| Formula | Space group | Case | Method | Remark | Result |
|---|---|---|---|---|---|
| gas-phase abstraction Rh(EtCp)(chd) + CH3 → Rh(cyclo[CH2CHCHCHCHCH])(EtCp) + CH4 | - | chd: 1,3-cyclohexadiene | transition-state theory with Eckart tunneling on PW6B95-D3(BJ)//ωB97X-D3(BJ) | not checked against measurements | log10 of the rate constant in cm³ molecule⁻¹ s⁻¹ (100 °C, high-pressure limit) -15.7; log10 of the rate constant in cm³ molecule⁻¹ s⁻¹ (200 °C, high-pressure limit) -15.2; log10 of the rate constant in cm³ molecule⁻¹ s⁻¹ (300 °C, high-pressure limit) -14.9; log10 of the rate constant in cm³ molecule⁻¹ s⁻¹ (400 °C, high-pressure limit) -14.6 |
| nickel disilicide (NiSi2) | Fm-3m, No. 225 | interstitial beryllium (Be_i) diffusion | RPBE on r2SCAN geometries | not checked against measurements | migration barrier (in all three dimensions) 0.81 eV; solution energy at the highest saddle (against bulk Be) 3.08 eV |
| reaction Cu(hfac)2* → Cu(CF3C(O)CC(CF3)O)(hfac)* + H* on Al-terminated θ-CuAl2(001) precovered with 1.6 CH3CH(CH2)CH3 per nm² | - | 1.83 nm² cell, hfac: hexafluoroacetylacetonate | optB88-vdW//rev-vdW-DF2 | the same calculation in rev-vdW-DF2 missed its lab check on clean surfaces' barriers; the surface itself rearranges; an adsorbed state may be short-lived; it may split as it lands; the layer has a lower arrangement that the search missed; the layer rearranges into a lower form than its reference | activation barrier from the adsorbed reactant 2.17 eV |
| MgZnO2 (Pmc21) with Ga replacing 12.5% of the Zn atoms, i.e. 2.6×10²¹ Ga atoms per cm³ | - | ordered alloy, periodic array of neutral dopants, at the undoped r2SCAN lattice | DFT-r2SCAN | not checked against measurements | change from spin-orbit coupling in the Fermi level's depth in the band (undoped host with as many electrons in rigid bands) -0.001 eV |
| breaking of the Sn-O bond in a cluster model of SnO2, Sn(OH)F2-OSn(OH)3, by HF with H3O⁺ participation in the aqueous phase | - | 3 further explicit waters, etchant at 1 mol/L, its parts already together, a path on which the metal first binds the new group | ωB97M-V/SMD//B3LYP-D4 | this method missed its lab check; the metal has fewer neighbors than in many solids, so may react far more easily than its film; the metal may hold too few waters; ωB97M-V's barriers on metals are below measured ones; forms with a further bridge, which can be much lower, were left out | gas-phase electronic part of the Gibbs energy barrier at 25 °C -5.8 kJ/mol; continuum solvation part of the Gibbs energy barrier at 25 °C 67.2 kJ/mol; zero-point part of the Gibbs energy barrier at 25 °C 2.9 kJ/mol; thermal enthalpy part of the Gibbs energy barrier at 25 °C -1.2 kJ/mol; entropic (-TΔS) part of the Gibbs energy barrier at 25 °C 3.5 kJ/mol |
| the gas-phase oxidative addition Rh(acac)(cod) + CH4 → RhH(acac)(CH3)(cod) | - | acac: acetylacetonate, cod: 1,5-cyclooctadiene | PBE0-D3(BJ)//ωB97X-D3(BJ) | the same calculation in ωB97M-V missed its lab check on transition metals' reaction enthalpies; a species has a lower, rearranged form | reaction enthalpy at 298 K 115.7 kJ/mol |
| splitting of surface-bound NbF5 into adsorbed NbF4 and one fluorine adatom on the silicon-terminated (10-12) face of NbSi2 precovered with 9.8 hydrogen atoms per square nanometer | - | 1.53 nm² cell | harmonic transition-state theory on optB88-vdW//rev-vdW-DF2 | the same calculation in rev-vdW-DF2 missed its lab check on clean surfaces' barriers; it may split as it lands; the layer rearranges into a higher form than its reference, and a lower one may exist; may be too fast, as any rise to the separated fragments isn't counted | log10 of the forward rate constant in s⁻¹ (200 °C) 6.6; log10 of the forward rate constant in s⁻¹ (300 °C) 7.4; log10 of the forward rate constant in s⁻¹ (400 °C) 8.0 |
| gas-phase dissociative ionization e⁻ + In(NH2)(NHtBu)2 → In(NH2)(NHtBu) + NHtBu⁺ (rearranged) + 2 e⁻ | - | - | PBE0-D3(BJ)//ωB97X-D3(BJ) | not checked against measurements | thermochemical threshold energy at 0 K 7.58 eV |
| zinc-blende CdTe | F-43m | Pd on Cd's site | DD-RSH-CAM | - | distance from the Pd atom to its nearest neighbour, Te (charge +1) 2.65 Å; displacement of the Pd atom from the lattice site (charge +1) 0.08 Å; distance from the Pd atom to its nearest neighbour, Te (charge 0) 2.68 Å; displacement of the Pd atom from the lattice site (charge 0) 0.15 Å; distance from the Pd atom to its nearest neighbour, Te (charge -1) 2.69 Å; displacement of the Pd atom from the lattice site (charge -1) 0.01 Å |
| O vacancy near the interface of amorphous Al2O3 on cubic bixbyite In2O3(001) | - | 4.8 Å into the bixbyite In2O3 from interface 2, at a site bonded to 4 In, Fermi level at the VBM of bixbyite In2O3, against O2 molecules | DFT-r2SCAN | one site in one model; not converged with the cell's size; not checked against measurements | formation energy (charge +2) 0.68 eV; formation energy (charge +1) 2.32 eV |
| a-InGaO (In:Ga = 1:5) | - | O atom (bonded to 3 Ga; 2.44 Å from the defect) at an O vacancy with one H 4.1 Å away (charge +1; as H on metal; the missing O was bonded to 3 Ga; the metals nearest to the vacant site are Ga at 2.2 Å, Ga at 2.6 Å, Ga at 2.9 Å, Ga at 3.1 Å and Ga at 3.1 Å) | DFT-r2SCAN | such values missed their lab check; a learned potential made the glass | quadrupole coupling C_Q of ¹⁷O 6.39 MHz; field-gradient asymmetry η 0.43 |
| gas-phase reaction MoH2Cp2 + Si(NH2)(OSiH3)3 → MoH2(NH2)Cp + Si(OSiH3)3(cyclo[CHCHCHCHCH]) | - | second reactant: a molecular model of an amino group on oxide; surface modeled: silicon oxynitride | r2SCAN-D4//ωB97X-D3(BJ) | not checked against measurements | reaction enthalpy at 298 K 241.8 kJ/mol |
| iridium dioxide (IrO2) | P42/mnm, No. 136 | Rh_i center | DFT-r2SCAN | - | Bader charge of Rh 0.89 e; magnetic moment of Rh 0 μB; relaxation volume 13.6 Å³; shortest Rh-O distance 2.03 Å; shortest Rh-Ir distance 2.49 Å |
| oxygen vacancy with incorporated hydrogen near the interface between amorphous Al2O3 and the amorphous SiO2 beneath it | - | 1.7 Å into the amorphous SiO2 from interface 1 | DFT-r2SCAN | one site in one model; the same calculation in HSE06 missed its lab check | transition level above valence band of amorphous Al2O3 (+1/-1) 4.00 eV |
| rhombohedral bismuth(III) selenide | - | P_Se center, on the 6c site with 3 Bi neighbours at a mean 2.85 Å | DD-RSH-CAM | a further charge may be stable; a charge may not be stable; this method missed its lab check | highest stable charge 5 e; lowest stable charge -1 e |
| reaction Ru(C6H6)(tmm)* → Ru(cyclo[CCHCHCHCHCH])(tmm)* + H* on Ru(0001) precovered with 7.5 NH per nm² | - | 1.59 nm² cell, tmm: trimethylenemethane | harmonic transition-state theory on rev-vdW-DF2 | this method missed its lab check on clean surfaces' barriers; the layer has a lower arrangement that the search missed; the barrier may be too high, as the path starts above the reactants' lowest state; any barrier to entering the layer is left out; may be too fast, as any rise to the separated fragments isn't counted | log10 of the reaction probability per collision from the gas (300 °C, if the layer doesn't block it) -0.8 |
| interstitial Be in amorphous Ti35Al15N50 | - | relaxed from the largest voids, mean over sites | PBEsol on r2SCAN geometries | the same calculation in r2SCAN missed its lab check; a learned potential made the glass; the glass settled further at some sites; other atoms move most in some hops; single hops understate the barrier to diffusion | barrier of the easiest single hop 0.78 eV; solution energy at the easiest hop's saddle (against bulk Be) 0.54 eV |
| Ta(NtBu)(NEt2)3 adsorbed on hydroxylated β-Ga2O3(010), with 5.8 terminal OH and 5.8 bridging OH per nm² | - | coverage 0.49 per nm², reacted: TaC16H40N4 (with H from the surface, on O) | HSE06-D3//r2SCAN+rVV10 | not checked against measurements; other products may be lower | reactive adsorption energy from the gas (negative if exothermic) -1.89 eV |
| α-cristobalite SiO2(101) with 4.9 single silanols per nm² | - | C atom (in C12H29HfN3; bonded to 2 H, N and C; one of 5 alike) of the adsorbed product of the step O-Hf(NEt2)3* + H → O-Hf(NEt2)2(NEtCHMe)* + H2 (earlier: Hf(NEt2)4 binds at O-H and loses NEt2 as HNEt2), coverage 0.61 per nm² | HSE06 ΔSCF on r2SCAN+rVV10 geometries | not checked against measurements; the product may have lower forms | core-level C 1s binding-energy shift (relative to C bonded to 2 H, N and C in gaseous Hf(NEt2)4, a mean over 8 such atoms) 0.05 eV |
| near-interfacial interstitial C in a stack of nitrided SiO2 on the polar faces of 4H-SiC | - | 0.4 Å into the 4H-SiC from interface 1, the Si face, (0001), of 4H-SiC against nitrided SiO2, bonded to 4 Si at charge +2, bonded to 4 Si at charge -2 | DFT-HSE06 | one site in one model; the defect moves or rebonds away from this site; this method missed its lab check | transition level above valence band of amorphous SiO2 (0/-1) 4.67 eV; transition level below conduction band of amorphous SiO2 (0/-1) 2.80 eV; transition level above valence band of 4H-SiC (-1/-2) 2.77 eV; transition level below conduction band of 4H-SiC (-1/-2) 0.37 eV; transition level above valence band of amorphous SiO2 (-1/-2) 5.28 eV; transition level below conduction band of amorphous SiO2 (-1/-2) 2.19 eV |
| corundum (aluminum oxide) | - | (Cl_O–La_Al) defect complex, charge 0, spin 1/2, about C1 symmetry, nucleus: Al with 5 O at 1.79 to 1.95 Å and 1 Cl at 2.25 Å, 3.4 Å from the atom with the most spin | r2SCAN on HSE06 geometries | this charge is never the stable one; the sign means little, as η is near 1 | quadrupole coupling eQVzz/h of ²⁷Al -3.25 MHz |
| single Cu adatom on a single pseudomorphic layer of Ru on Pt(111) | - | - | transition-state theory on PBEsol | not checked against measurements; the added element's arrangement is assumed | rate per path of hopping in the easiest direction (25 °C) 1.4e+09 s⁻¹; rate per path of hopping in the easiest direction (100 °C) 6.2e+09 s⁻¹; rate per path of hopping in the easiest direction (250 °C) 3.5e+10 s⁻¹; rate per path of hopping in the easiest direction (400 °C) 9.3e+10 s⁻¹ |
| amorphous phase of In-Ga-Zn-O with 1:4:1 cation stoichiometry | - | O atom (bonded to 1 In, 1 Ga and 1 Zn at 1.89 to 2.07 Å), defect-free, quenched sample 3 | HSE06 on r2SCAN geometries | such values missed their lab check; a learned potential made the glass | quadrupole coupling C_Q of ¹⁷O 5.11 MHz |
| amorphous InGaZnO4 slab bearing 6.9 OH per square nanometer of surface | - | band of the Zn-O stretch of O bonded to Ga, In and Zn (mixed with the In-O stretch of O bonded to Ga, In and Zn; skeletal bend at Ga bonded to five O; one mode per cell) at the reacting site after the step O-H* + ZnEt2 → O-ZnEt* + C2H6, 1.2 nm² cell | DFT-PBEsol | not checked against measurements; one small patch, and a learned potential made the glass; the product may have lower forms | infrared intensity (per cell, field normal to the surface) 77 km/mol |
| hydroxylated monoclinic HfO2(-111) (2.3 terminal and 2.3 bridging OH per nm²) with OH replaced by F at 3.1 per nm² | - | recoil ejection of HfF from the surface, kick along the outward normal to the group HfF as a whole with ligands that it shared with its neighbours, which has 6 Hf-O and 1 F-Hf bonds to the surface and whose Hf lies 2.66 Å below the highest atom, 1.31 nm² cell at 0 K, one trajectory after a recoil of 22.49 eV, the departing fragment being the kicked atoms with any ligands that hung on them, less any that have broken away | r2SCAN molecular dynamics | may be off, as the trajectory didn't conserve energy well | magnetic moment within the departing fragment's atomic spheres (at 259.3 fs) 0.03 μB |
| a-GaZnO (Ga:Zn = 1:2) | - | O atom (neighbours Ga at 1.86 Å (which has 4 O), Ga at 1.91 Å (4 O), Zn at 2.05 Å (4 O), Zn at 2.05 Å (4 O); 3.43 Å from the defect) at an O vacancy (charge +2; the missing O was bonded to 1 Ga and 2 Zn; nearest metals Zn at 2.5 Å, Zn at 2.5 Å, Ga at 2.9 Å, Ga at 3.1 Å and Ga at 3.4 Å) | r2SCAN with half a core hole | such values missed their lab check; a learned potential made the glass; includes a lasting rearrangement of the glass | shift of the onset of the O K-edge absorption (relative to the same atom without the defect) 0.11 eV; shift of the centroid of the O K-edge absorption (relative to the same atom without the defect) 0.16 eV |
| vacant Ge site near the boundary between GeO2 and a Ge(001) substrate | - | 7.9 Å into the Ge from interface 1, at a site bonded to 4 Ge | DFT-HSE06 | one site in one model; this method missed its lab check | isotropic Ge-73 hyperfine coupling of the atom with the most spin (charge state -3) -162.0 MHz |
| pristine Mo(110) | - | surface Mo atom (bonded to 10 Mo, and to N of the adsorbate; 0.1 Å above the adsorbate-free surface's top heavy atom) beside intact adsorbed HNEt2, coverage 0.89 per nm² | r2SCAN on r2SCAN+rVV10 geometries | - | Bader charge of Mo (ground state) 0.20 e; Bader charge of Mo (with the core hole, counting its charge) -0.24 e |
| a-InZnO (In:Zn = 2:1) | - | O atom (bonded to 2 In and 1 Zn; 3.56 Å from the defect) at an O vacancy with one H 4.4 Å away (charge -1; as H on metal; the missing O was bonded to 2 In and 2 Zn; the metals nearest to the vacant site are In at 1.8 Å, In at 2.0 Å, Zn at 2.2 Å, Zn at 3.2 Å and In at 3.5 Å) | DFT-r2SCAN | not checked against measurements; a learned potential made the glass; the structure isn't a minimum in HSE06; it may ionize in a larger cell; metals trap two of the electrons, and in HSE06 such forms are almost never as stable as charge +1; without the cell's charged background, about 0.2 eV higher per unit of positive charge; with the core hole its sign may differ | initial-state O 1s binding-energy shift (relative to its element's mean in the defect-free film) -0.20 eV; initial-state O 1s binding-energy shift (relative to the same atom without the defect) -0.09 eV |
| gallium(III) phosphide (GaP) | F-43m, No. 216 | substitutional Si on the P site at the P core of a Lomer dislocation, Burgers vector 1/2⟨110⟩, line along ⟨110⟩, glide plane (001), core structure: 5/7 ring, one defect per 15.4 Å of line | DFT-r2SCAN | this method missed its lab check in Si; includes the potential of a charged line, which depends on the cell; the crystal between the cell's cores is strongly sheared | binding energy to the dislocation (positive if they attract, Fermi level 0.34 eV above the valence band) 0.98 eV; binding energy to the dislocation (positive if they attract, Fermi level 1.14 eV above the valence band) 0.98 eV |
| zinc-blende GeSi | F-43m | Rh on Ge's site | r2SCAN with HSE06 band edges | unreliable, as a larger cell changes the relaxation energy greatly | relaxation energy (electron capture at charge +1) 0.20 eV; mean phonon energy (electron capture at charge +1) 30 meV |
| bare rutile GeO2(110) | - | ordered monolayer of the thiol C18H38S (R-SH → RS* + H*, R = octadecyl, H* on a surface anion), 2.8 molecules per nm², 1 per cell | optB88-vdW on rev-vdW-DF2 geometries | this kind of calculation missed its lab check; sensitive to the slab's thickness; such changes were mostly too negative | change in work function on coating (the step in the vacuum level, with no band bending) -1.75 eV |